{"compound": "a 4-atom Ag cluster on Rh(111)", "system": "unreacted with the surface", "method": "r2SCAN+rVV10", "remark": "this method missed its lab check; the slab's magnetism may be an artefact", "energy of the heaped or upright form less the flat-lying form [eV]": 0.90}
{"compound": "gaseous In(iPr)2", "system": "name: diisopropylindium", "method": "binary-encounter-Bethe (BEB) theory on G0W0 levels//ωB97X-D3(BJ)", "remark": "this method missed its lab check", "peak total electron-impact ionization cross section [Å²]": 23.7}
{"compound": "the gas-phase dissociation GaMe2(PH3)⁻ (in loosely held pieces) → GaMe(PH3) + CH3⁻", "method": "ωB97M-V//ωB97X-D3(BJ)", "remark": "not checked against measurements", "dissociation energy at 0 K [eV]": 2.33}
{"compound": "oxidation of the Si–Ge bond in the SiGe cluster model SiH2(GeH3)-GeH3 by H2O2 in aqueous solution", "system": "1 further explicit water, etchant at 1 mol/L, one-step oxidation", "method": "LC-ωPBE-D3(BJ)/SMD//B3LYP-D4", "remark": "this method missed its lab check; the change with temperature is unreliable; ωB97M-V's barriers for Ge and SiGe are far above those from measured etch rates", "log10 of the Eyring rate per bond in s⁻¹ (80 °C, 1 mol/L of etchant)": -10.6}
{"compound": "polar orthorhombic (Pca21) Hf0.5Zr0.5O2 with Al on 12.5% of the cation sites and Mo on 6.25% of the cation sites", "system": "stress-free, one quasi-random Hf13Zr13Al4Mo2O64 cell, uniform polarization reversal with oxygen crossing the cation planes, through Pbcm", "method": "PBEsol", "remark": "not checked against measurements", "switching barrier [meV per formula unit]": 157.5, "energy of the reversed state relative to the start, with the dopants left in place [meV per formula unit]": 2.5, "spontaneous polarization (half the charge switched along c) [μC/cm²]": 81.6}
{"compound": "amorphous Ga-Zn-O with Ga:Zn = 1:2", "system": "Zn atom (bonded to 4 O; 2.72 Å from the defect) at interstitial H (charge -1; as a hydroxyl; nearest metals Zn at 2.5 Å, Ga at 2.5 Å, Zn at 2.6 Å, Zn at 2.7 Å and Zn at 3.0 Å)", "method": "HSE06 on r2SCAN geometries", "remark": "such values missed their lab check; a learned potential made the glass; metals trap two of the electrons, and in HSE06 such forms are almost never as stable as charge +1; includes a lasting rearrangement of the glass", "quadrupole coupling C_Q of ⁶⁷Zn [MHz]": 31.3}
{"compound": "β-Si3N4(0001) with 6.0 NH2 and 6.0 NH per nm²", "system": "band of the Si-N stretch of NH2 bonded to Si (2 modes per cell) at the reacting site before the step N-H* + SiMe3Cl → N-SiMe3* + HCl, 1.5 nm² cell", "method": "rev-vdW-DF2", "remark": "not checked against measurements", "infrared intensity (per cell, field normal to the surface) [km/mol]": 40}
{"compound": "a-InGaZnO4", "system": "O atom (neighbours Ga at 1.83 Å (which has 4 O), Zn at 1.93 Å (4 O), Zn at 1.98 Å (5 O); 3.64 Å from the defect) at an O vacancy with one H 4.0 Å away (charge -1; as H on metal; the missing O was bonded to 1 In, 1 Ga and 1 Zn; the metals nearest to the vacant site are Ga at 1.4 Å, In at 1.7 Å, Zn at 2.2 Å, Zn at 3.3 Å and In at 3.5 Å)", "method": "r2SCAN", "remark": "not checked against measurements; a learned potential made the glass; metals trap two of the electrons, and in HSE06 such forms are almost never as stable as charge +1; without the cell's charged background, about 0.2 eV higher per unit of positive charge; with the core hole its sign may differ", "initial-state O 1s binding-energy shift (relative to its element's mean in the defect-free film) [eV]": -0.38, "initial-state O 1s binding-energy shift (relative to the same atom without the defect) [eV]": -0.63}
{"compound": "dehydrated a-SiO2 (strained, exposed Si sites, 1.4 free OH nm⁻²)", "system": "C atom (bonded to H, 2 C and Zr; one of 5 alike) of intact adsorbed ZrCp(NMe2)3, coverage 0.69 per nm²", "method": "r2SCAN+rVV10", "remark": "one small patch, and a learned potential made the glass; the surface is metastable, as it has a lower form; partly dissociated, with a bond stretched by over 18%; at best metastable, as a reacted form is lower", "bond length C-H [Å]": 1.08, "shortest bond length C-C [Å]": 1.41, "longest bond length C-C [Å]": 1.42, "bond length C-Zr [Å]": 2.55, "height above the adsorbate-free surface's top heavy atom [Å]": 3.2}
{"compound": "tetragonal titanium trialuminide", "space_group": "#139", "system": "vacancy-assisted Sc migration, on Al's site, paired with a vacancy of Al, rich limits set by the pure elements or spontaneous vacancies, ignoring other compounds", "method": "r2SCAN", "remark": "this method missed its lab check; an upper bound; diffusion in real samples may be far faster", "activation energy of diffusion with equilibrium vacancies (Ti-rich) [eV]": 3.10, "activation energy of diffusion with equilibrium vacancies (Al-rich) [eV]": 3.68}
{"compound": "Mo(110) (clean)", "system": "band of the wag of CH2 bonded to two Mo and N (mixed with the rock of CH3 bonded to N; one mode per cell) at the reacting site after the step NMe2* → MeN=CH2* + H* (earlier: NMe2 is adsorbed alone), 1.1 nm² cell", "method": "rev-vdW-DF2", "remark": "such values missed their lab check in r2SCAN+rVV10; the product may have lower forms", "harmonic wavenumber [cm-1]": 1175}
{"compound": "amorphous In-Ga-Zn oxide (In:Ga:Zn = 3:2:1)", "system": "O atom (bonded to 2 Ga and 1 Zn; 2.64 Å from the defect) at an O vacancy holding one H (charge -1; as H on metal; the missing O was bonded to 1 In, 1 Ga and 2 Zn; nearest metals Ga at 1.8 Å, Zn at 1.8 Å, In at 2.4 Å, Zn at 2.4 Å and Ga at 2.6 Å)", "method": "r2SCAN", "remark": "such values missed their lab check; a learned potential made the glass; it may ionize in a larger cell; metals trap two of the electrons, and in HSE06 such forms are almost never as stable as charge +1", "quadrupole coupling C_Q of ¹⁷O [MHz]": 5.02, "field-gradient asymmetry η": 0.30}
{"compound": "CuCl2(001)", "system": "reaction Cu(tfac)* + Cl* + Htfac(g) → Cu(tfac)2* + HCl(g) (tfac = trifluoroacetylacetonate) at a top Cu atom (originally bonded to 4 Cl), 1.67 nm² cell", "method": "rev-vdW-DF2//r2SCAN+rVV10", "remark": "not checked against measurements; a lower magnetic state may exist; a state is an ion pair, not a neutral adsorbed molecule; its electronic state is in doubt", "reaction energy of the ligand's uptake [eV]": 0.03}
{"compound": "Si(100)-(2×1), with one OH and one H on each dimer, and every OH on the same side of the row", "system": "C atom (in C16H41HfN4; bonded to 2 H, N and C; one of 8 alike) of reacted Hf(NEt2)4 (turned into C16H41HfN4 (with H from the slab, on O)), coverage 0.42 per nm²", "method": "r2SCAN on r2SCAN+rVV10 geometries", "remark": "the surface is metastable, as it has a lower form; other products may be lower", "Bader charge of C (ground state) [e]": 0.40, "Bader charge of C (with the core hole, counting its charge) [e]": -0.73, "adsorbate's gain of Bader electrons with the core hole (which overstates the charge transfer)": 0.11, "range of the initial-state C 1s shifts over the like atoms (highest less lowest) [eV]": 0.46}
{"compound": "orthorhombic dinickel silicide", "space_group": "#62", "system": "vacancy-assisted Hf migration, on Ni's site, paired with a vacancy of Ni, axes b < a < c", "method": "optB86b-vdW on r2SCAN geometries", "remark": "not checked against measurements; activation energies built on it missed their lab check", "migration barrier (along [100]) [eV]": 1.85, "upper bound on the migration barrier (within the (001) plane) [eV]": 1.87, "upper bound on the migration barrier (in all three dimensions) [eV]": 2.11, "top of the highest hop in which the guest moves (above the lowest guest-vacancy pair) [eV]": 1.87}
{"compound": "cubic rhodium aluminide", "space_group": "#221", "system": "Ni_Al at the (110) APB, with a shift of 1/2[1-11], after sliding sideways from the ideal structure", "method": "r2SCAN", "remark": "not checked against measurements", "segregation energy (on the site nearest the fault plane, negative if bound) [eV]": 0.333, "segregation energy (on the lowest site near the fault, negative if bound) [eV]": 0.248}
{"compound": "HZO", "space_group": "#7", "system": "Al_Hf–W_Hf, polar orthorhombic phase, Hf and Zr in alternate (001) planes, charge -2, spin 3/2, about C1 symmetry, nucleus: Zr with 7 O at 2.05 to 2.29 Å, 3.42 Å from the atom with the most spin", "method": "PBEsol on HSE06 geometries", "remark": "hardly checked against measurements for such a metal; the isotropic part lacks core polarization", "axial ⁹¹Zr hyperfine coupling b (A∥ = a + 2b) [MHz]": -0.35}
{"compound": "amorphous SiOCN network in which 11% of the atoms are hydrogen (simulation cell Si40O40N18C10H14)", "system": "reaction Si-N + CH3OH → Si-OCH3 + H-N of one molecule with one Si-N bond, at one 1.74 Å bond picked as typical, with the attacked Si bonded to 2 O and 2 N, and the leaving N to 3 Si at angles of 107° and 124° to the bond", "method": "r2SCAN+rVV10", "remark": "barely checked against measurements; the glass is a bond-switching model; probably about 0.2 eV too low, to judge by coupled cluster on molecules", "transition-state energy (relative to the free gas and the empty glass) [eV]": 1.73, "activation barrier (from the molecule's lowest state beside the bond) [eV]": 2.51}
{"compound": "hydroxylated α-Al2O3(0001) termination with 15.3 μ-OH/nm²", "system": "C atom (in a molecule with no bond to the surface; bonded to 2 H and 2 C) of intact adsorbed (3-aminopropyl)triethoxysilane, coverage 0.73 per nm²", "method": "PBEsol ΔSCF on r2SCAN+rVV10 geometries", "remark": "not checked against measurements", "core-level C 1s binding-energy shift (relative to C bonded to 2 H and 2 C in gaseous APTES) [eV]": -0.22}
{"compound": "gaseous Ru(NMe2)2", "system": "name: bis(dimethylamido)ruthenium", "method": "G0W0@ωB97X-D3(BJ)//ωB97X-D3(BJ)", "remark": "not checked against measurements", "binding energy of occupied level 7 (counted from the highest, with levels of like energy grouped) [eV]": 8.8, "binding energy of occupied level 8 (counted from the highest, with levels of like energy grouped) [eV]": 9.5, "binding energy of occupied level 9 (counted from the highest, with levels of like energy grouped) [eV]": 11.4, "binding energy of occupied level 10 (counted from the highest, with levels of like energy grouped) [eV]": 11.9, "binding energy of occupied level 11 (counted from the highest, with levels of like energy grouped) [eV]": 12.4, "binding energy of occupied level 12 (counted from the highest, with levels of like energy grouped) [eV]": 12.9}
{"compound": "protonolysis reaction WOCl2I2(g) + HI(g) → WOClI3(g) + HCl(g)", "method": "ωB97X-D3(BJ)", "activation entropy at 298 K and 1 bar (from separated reactants, singlet path) [J/(mol K)]": -148.2, "zero-point contribution to the activation enthalpy (from separated reactants, singlet path) [kJ/mol]": -0.7}
{"compound": "Zn2SnO4 (P4122) with Zr on 12.5% of the Sn sites (1.5×10²¹ cm⁻³)", "system": "periodic array of neutral dopants, at the undoped r2SCAN lattice, no spin-orbit coupling", "method": "HSE06 on r2SCAN geometries", "remark": "this method missed its lab check", "calculated change in the band gap on doping (between the host-like band edges) [eV]": 0.176}
{"compound": "parallel bilayer GaS (lower)/HfS2 (upper) under interlayer sliding (initial stacking AbbA BcA, final stacking AbbA CaB)", "system": "sites lettered from the bottom, anions in capitals, strained to a common lattice", "method": "rev-vdW-DF2", "remark": "not checked against measurements", "peak interlayer shear stress (out of AbbA BcA stacking) [MPa]": 350}
{"compound": "amorphous Ga-Zn-O with Ga:Zn = 2:1", "system": "Zn atom (bonded to 4 O and 1 H; to 4 O without the defect; 1.93 Å from the defect) at an O vacancy holding two H (charge 0; as two H on metals; the missing O was bonded to 2 Ga and 2 Zn; nearest metals Ga at 2.2 Å, Ga at 2.4 Å, Zn at 2.5 Å, Zn at 2.6 Å and Ga at 3.6 Å)", "method": "r2SCAN", "remark": "such values missed their lab check; a learned potential made the glass", "quadrupole coupling C_Q of ⁶⁷Zn [MHz]": -15.8, "field-gradient asymmetry η": 0.62}